{"compound": "isolated slab with 6 metal-atom layers built from bulk ferroelectric Pca21 Hf0.5Zr0.5O2 in the (001) orientation", "system": "P along c, Hf and Zr in alternate planes, 1×2 periodicity, 2 OH⁻ on the positive polar surface and 2 H⁺ on the negative polar surface, doping 1 Zn_Hf and 1 V_O per 53 Å², dopant sites in the top cation layer of the positive polar surface", "method": "r2SCAN on r2SCAN+rVV10 geometries", "remark": "the same calculation in r2SCAN+rVV10 missed its lab check; the doped film is only metastable; the doped film is only metastable with the dopants in the middle; includes a rearrangement of a face with the dopants in the middle", "E_seg (vs. film center, < 0 favorable) [eV per Zn]": -0.774}